Simulation summary

With HSE06+D3(BJ), we obtain for a freestanding sheet of WSSe in Pmma (layer count 1) an ionization potential of 5.7 eV.
Calculations on the (101̄0) face of strontium monotelluride (SrTe) in P6₃/mmc (slab thickness = 8.0 Å) with DFT-PBEsol yield an ionization potential of 5.1 eV.
Calculations on the (100) In₂Al₃P₂As₃ surface in C2 (slab thickness = 13.6 Å) with hybrid DFT (HSE06) yield an ionization potential of 5.0 eV.
With vdW-DF-C09, we obtain for the (110) surface of GaVO4 in Cmcm (9.2 Å film) an ionization potential of 4.2 eV.
Calculations on the point defect Te_{S}[0] (site 4 of 4) in a sheet of W₂MoS₄Te₂ (simulation box of 27 atoms) with hybrid DFT (HSE06) (remark: doubtful) yield an ionization potential of 5.1 eV.
With BEEF-vdW, we obtain for the (001) face of lithium cadmium borate (LiCdBO₃) in P1̄ (slab thickness = 16.5 Å) an ionization potential of 6.2 eV.
With hybrid DFT (HSE06), we obtain for the (010) Cd₃HgSeTe₃ surface in Cm (slab thickness = 4.5 Å) an ionization potential of 5.9 eV.
With BLYP, we obtain for the (10-10) surface of CdCo2F6 in P-31m (13.4 Å film) an ionization potential of 5.1 eV.
With DFT-PBEsol, we obtain for the (110) face of gallium orthotantalate (GaTaO₄) in Pnc2 (slab thickness = 8.5 Å) an ionization potential of 8.3 eV.
With optB86b-vdW, we obtain for a sheet of WMoSSe3 in P2/m (2 layers) an ionization potential of 5.6 eV.
Calculations on the (112̄0) CdHgO₂ surface in R3̄m (slab thickness = 7.0 Å) with TPSS yield an ionization potential of 5.4 eV.
With HISS, we obtain for a freestanding sheet of ZrSn₃S₇Se in Pm (layer count 1) an ionization potential of 7.2 eV.